compound, space group, theory, remark, "energy of mixing ΔE_mix (reference states: Hg2Zn3S3Se2 and Hg2Zn3Te3Se2, both in space group R3m) [meV/atom]"
Hg2Zn3TeS2Se2, Pm, PBEsol, doubtful: it includes the strain energy of another functional's geometry, 12.73